Ba<sub>2</sub>Ag<sub>2</sub>Sn (space group Immm) by r2SCAN → density 6.51 g/cm³, energy above competing phases 24 meV/atom, cohesive energy 3.10 eV/atom, states at Fermi level 0.17 per eV per atom
SrAu<sub>2</sub>S<sub>2</sub> (space group I4<sub>1</sub>/amd) by r2SCAN → density 7.42 g/cm³, energy above competing phases 2 meV/atom, cohesive energy 3.96 eV/atom
MgRuF<sub>6</sub> (space group R-3) by r2SCAN → density 3.97 g/cm³, energy above competing phases -39 meV/atom, cohesive energy 4.34 eV/atom
La<sub>2</sub>SbO (space group P4/nmm) by r2SCAN → density 6.64 g/cm³, energy above competing phases 19 meV/atom, cohesive energy 5.64 eV/atom, states at Fermi level 0.53 per eV per atom
D03 Fe3Ga (space group Fm-3m) by r2SCAN → density 8.10 g/cm³, energy above competing phases 65 meV/atom, cohesive energy 4.27 eV/atom, states at Fermi level 1.19 per eV per atom
Mg<sub>2</sub>CdS<sub>3</sub> (space group Fdd2) by r²SCAN+rVV10 → density 3.06 g/cm³, energy above competing phases 39 meV/atom, cohesive energy 3.72 eV/atom
cubic pyrochlore calcium pyrotantalate by r2SCAN → density 6.48 g/cm³, energy above competing phases 15 meV/atom, cohesive energy 6.95 eV/atom
iron orthosilicate olivine by r²SCAN+U → density 4.37 g/cm³, energy above competing phases -21 meV/atom; vs measured: density 4.35 g/cm³ (fayalite, 293 K)
BiMnGaO<sub>5</sub> (space group Pbam) by r²SCAN+U → density 7.45 g/cm³, energy above competing phases -6 meV/atom
MgB (space group R-3m) by r2SCAN → density 2.32 g/cm³, energy above competing phases 10 meV/atom, cohesive energy 4.07 eV/atom, states at Fermi level 0.22 per eV per atom
PbMg<sub>2</sub>O<sub>4</sub> (space group Pbam) by r2SCAN → density 6.63 g/cm³, energy above competing phases 126 meV/atom, cohesive energy 4.52 eV/atom
AgHgF<sub>6</sub> (space group P-1) by r2SCAN → density 5.87 g/cm³, cohesive energy 2.28 eV/atom
MnRuP (space group Pnma) by r2SCAN → density 7.66 g/cm³, energy above competing phases -166 meV/atom, cohesive energy 4.98 eV/atom, states at Fermi level 0.06 per eV per atom
Nb<sub>2</sub>As<sub>4</sub>O<sub>11</sub> (space group P-1) by r2SCAN → density 4.37 g/cm³, energy above competing phases 35 meV/atom, cohesive energy 5.17 eV/atom
Tl2Ba3O6 (space group I4/mmm) by r2SCAN → density 7.50 g/cm³, energy above competing phases 7 meV/atom, cohesive energy 4.43 eV/atom
Y<sub>2</sub>PdGe (space group Amm2) by r2SCAN → density 6.48 g/cm³, energy above competing phases 17 meV/atom, cohesive energy 5.02 eV/atom, states at Fermi level 0.40 per eV per atom